## AgCuHgGeTe$_{4}$ in I-4, temperature: 300, bands: hse06, doping: 20
Boltzmann transport at a constant relaxation time (r2SCAN's bands fitted to HSE06's, with spin-orbit coupling) results
Seebeck coefficient at 300 K and a hole concentration of 10²⁰ cm⁻³ in the constant relaxation time approximation: 83 μV K⁻¹
conductivity effective mass at a hole concentration of 10²⁰ cm⁻³ and 300 K: 0.47 mₑ
complexity factor N$_{v}$*K* at a hole doping level of 10²⁰ cm⁻³ and T = 300 K: 1.5
p-type PF_max (300 K, τ = 10 fs): 4.5 μW/(cm K²)
p-type PF_max (best axis, 300 K, τ = 10 fs): 4.9 μW/(cm K²)
thermoelectric power factor (PF) anisotropy ratio, best/worst axis, with hole doping optimised for the best axis (T = 300 K): 1.1

## HfMoTeSe3 in P-3m1, temperature: 300, bands: hse06, doping: 20
Boltzmann transport at a constant relaxation time (r2SCAN's bands fitted to HSE06's, with spin-orbit coupling) results
Seebeck coefficient at 300 K and a hole concentration of 10²⁰ cm⁻³ in the constant relaxation time approximation: 95 μV K⁻¹
conductivity effective mass at a hole concentration of 10²⁰ cm⁻³ and 300 K: 0.59 mₑ
complexity factor N$_{v}$*K* at a hole doping level of 10²⁰ cm⁻³ and T = 300 K: 1.4
p-type PF_max (300 K, τ = 10 fs): 4.5 μW/(cm K²)
p-type PF_max (best axis, 300 K, τ = 10 fs): 6.7 μW/(cm K²)
thermoelectric power factor (PF) anisotropy ratio, best/worst axis, with hole doping optimised for the best axis (T = 300 K): 1000

## CuSbTeSe in R3m, temperature: 300, bands: hse06, doping: 20
Boltzmann transport at a constant relaxation time (r2SCAN's bands fitted to HSE06's, with spin-orbit coupling) results
Seebeck coefficient at 300 K and a hole concentration of 10²⁰ cm⁻³ in the constant relaxation time approximation: 195 μV K⁻¹
conductivity effective mass at a hole concentration of 10²⁰ cm⁻³ and 300 K: 0.85 mₑ
complexity factor N$_{v}$*K* at a hole doping level of 10²⁰ cm⁻³ and T = 300 K: 3.6
p-type PF_max (300 K, τ = 10 fs): 25.5 μW/(cm K²)
p-type PF_max (best axis, 300 K, τ = 10 fs): 29.2 μW/(cm K²)
thermoelectric power factor (PF) anisotropy ratio, best/worst axis, with hole doping optimised for the best axis (T = 300 K): 1.2

## HfMoTe$_{2}$Se$_{2}$ in P-3m1, temperature: 300, bands: hse06, doping: 20
Boltzmann transport at a constant relaxation time (r2SCAN's bands fitted to HSE06's, with spin-orbit coupling) results
Seebeck coefficient at 300 K and a hole concentration of 10²⁰ cm⁻³ in the constant relaxation time approximation: 68 μV K⁻¹
conductivity effective mass at a hole concentration of 10²⁰ cm⁻³ and 300 K: 1.48 mₑ
complexity factor N$_{v}$*K* at a hole doping level of 10²⁰ cm⁻³ and T = 300 K: 0.4

## ZrMoTeSeS2 in P-3m1, temperature: 300, bands: hse06, doping: 20
Boltzmann transport at a constant relaxation time (r2SCAN's bands fitted to HSE06's, with spin-orbit coupling) results
Seebeck coefficient at 300 K and a hole concentration of 10²⁰ cm⁻³ in the constant relaxation time approximation: 111 μV K⁻¹
conductivity effective mass at a hole concentration of 10²⁰ cm⁻³ and 300 K: 1.31 mₑ
complexity factor N$_{v}$*K* at a hole doping level of 10²⁰ cm⁻³ and T = 300 K: 0.5
p-type PF_max (300 K, τ = 10 fs): 2.6 μW/(cm K²)
p-type PF_max (best axis, 300 K, τ = 10 fs): 3.8 μW/(cm K²)
thermoelectric power factor (PF) anisotropy ratio, best/worst axis, with hole doping optimised for the best axis (T = 300 K): 20.5

## MgZnSc$_{3}$SbS$_{8}$ in R3m, temperature: 300, bands: hse06, doping: 20
Boltzmann transport at a constant relaxation time (r2SCAN's bands fitted to HSE06's, without spin-orbit coupling) results
Seebeck coefficient at 300 K and a hole concentration of 10²⁰ cm⁻³ in the constant relaxation time approximation: 225 μV K⁻¹
conductivity effective mass at a hole concentration of 10²⁰ cm⁻³ and 300 K: 0.72 mₑ
complexity factor N$_{v}$*K* at a hole doping level of 10²⁰ cm⁻³ and T = 300 K: 6.6
p-type PF_max (300 K, τ = 10 fs): 21.4 μW/(cm K²)
p-type PF_max (best axis, 300 K, τ = 10 fs): 45.5 μW/(cm K²)
thermoelectric power factor (PF) anisotropy ratio, best/worst axis, with hole doping optimised for the best axis (T = 300 K): 4.8

## BiCuTeSe in R3m, temperature: 300, bands: hse06, doping: 20
Boltzmann transport at a constant relaxation time (r2SCAN's bands fitted to HSE06's, with spin-orbit coupling) results
Seebeck coefficient at 300 K and a hole concentration of 10²⁰ cm⁻³ in the constant relaxation time approximation: 113 μV K⁻¹
conductivity effective mass at a hole concentration of 10²⁰ cm⁻³ and 300 K: 0.52 mₑ
complexity factor N$_{v}$*K* at a hole doping level of 10²⁰ cm⁻³ and T = 300 K: 2.3
p-type PF_max (300 K, τ = 10 fs): 7.2 μW/(cm K²)
p-type PF_max (best axis, 300 K, τ = 10 fs): 9.8 μW/(cm K²)
thermoelectric power factor (PF) anisotropy ratio, best/worst axis, with hole doping optimised for the best axis (T = 300 K): 4.7